Computed values

Calculations on Mo$_{2}$Ta$_{2}$Ti$_{3}$MgC$_{8}$ (R$\bar{3}$m, rhombohedral) with r²SCAN yield a shear modulus of 188 GPa and a Young's modulus of 458 GPa.
With r2SCAN+rVV10, we obtain for bismuth disulfide (C2/m, monoclinic) a volume per atom of 25 Å^3/atom.
Calculations on Sc$_{4}$N$_{3}$ (C2/m, monoclinic) (spin-orbit: if heavy) with r²SCAN yield a r2SCAN resistivity of a square wire of width 8 nm at room temperature, including any spin-orbit correction of 27.7 uOhm cm.
With r²SCAN, we obtain for K2ReN3 (Cmcm) a theoretical energy band gap of 0.8 eV.
Calculations on Ag$_{2}$PtH$_{2}$ (Cmcm, orthorhombic) (spin-orbit: if heavy) with the Boltzmann equation for a metal (on r2SCAN's electron-phonon coupling, with PBEsol's spin-orbit correction) yield an intrinsic (phonon-limited) resistivity ρ$_{e}$-ph at room temperature (r²SCAN plus SOC correction, if any) of 5.93 uOhm cm, an electrical resistivity due to phonon scattering at room temperature along the least resistive direction of 4.03 uOhm cm, a ratio of the largest to the smallest principal resistivity of 15.88, an electronic mean free path ℓ at room temperature from r²SCAN, with any spin–orbit coupling correction included of 31.8 nm, an electron transport relaxation time τ$_{tr}$ at room temperature (Drude model, r2SCAN, incl. any SOC correction) of 29.0 fs and a r2SCAN resistivity of a square wire of width 8 nm at room temperature, including any spin-orbit correction of 20.5 uOhm cm.
With r2SCAN+rVV10, we obtain for SrZnO2 (Pnma) a crystal density of 5.65 g/cc, an energy relative to the most stable decomposition products of -14 meV/atom and a crystal binding energy relative to isolated atoms of 4.69 eV atom⁻¹.
With r²SCAN, we obtain for BiCu$_{2}$Y$_{5}$ (I4/mcm, tetragonal) a volume per atom of 26 Å^3/atom.
With HSE, we obtain for Mo$_{3}$Ta$_{2}$Lu$_{2}$Ca$_{3}$O$_{20}$ (C2/c, monoclinic) a volume per atom of 13 Å^3/atom.